* otherwise H-covered Si(001)-2×1, reaction SiCl3* + H* → SiCl2* + HCl(g) (elimination from an adsorbed fragment; the group's Cl leaves with the other site's H, and its Si atom bonds to that site) at the two atoms of one dimer (Si-SiCl3 and Si-H), 2.36 nm² cell: transition-state theory on rev-vdW-DF2//r2SCAN+rVV10 (remark: not checked against measurements) log10 of the rate constant of crossing the barrier in s⁻¹ (400 °C) -6.6, log10 of the rate constant of crossing the barrier in s⁻¹ (600 °C) -2.0, log10 of the rate constant of crossing the barrier in s⁻¹ (800 °C) 0.9, log10 of the rate constant of crossing the barrier in s⁻¹ (1000 °C) 2.9